Cu₂ZnSiS₂Te₂ (C2), under biaxial strain of +0.75% in the (001) plane | DFT-LDA | calculated lowest direct band-gap energy E_dir 0.599 eV
CaMgGa₂Al (I4̄m2) | r2SCAN+D3(BJ) | electronic density of states near the Fermi level (within about 0.2 eV) 0.217 states/eV per atom